Computed values

Q: What does optB88-vdW//rev-vdW-DF2 give for the reaction Ti(N(CH3)2)2* → Ti(N(CH3)2)* + N(CH3)2* on N/Ti-terminated TiN(100) (remark: this method puts whole depositions too far uphill)?
A: The reaction energy for separately adsorbed reactants and products is 1.69 eV.

Task: estimate the r²SCAN+rVV10//rev-vdW-DF2 result for the reaction CH3C(C)CO* → CH3CC* + CO* on Ru(0001) (remark: not checked against measurements).
Answer: reaction energy for separately adsorbed reactants and products -0.52 eV

Q: What does optB88-vdW//rev-vdW-DF2 give for the NH₂* → NH* + H* step on an Ir(111) surface pre-dosed with 7.8 NH per nm² (surface cell area 1.03 nm²) (remark: not checked against measurements)?
A: The reaction energy for separately adsorbed reactants and products is 0.49 eV.

Task: estimate the optB88-vdW//rev-vdW-DF2 result for *CH₃CH(CH)NC(CH₃)NCH(CH₃)CH₃ + *O → *CH₃CH(CH)NC(CH₃)NCH(CH₂)CH₃ + *OH on Co(0001) (remark: not checked against measurements).
Answer: reaction energy for separately adsorbed reactants and products 0.42 eV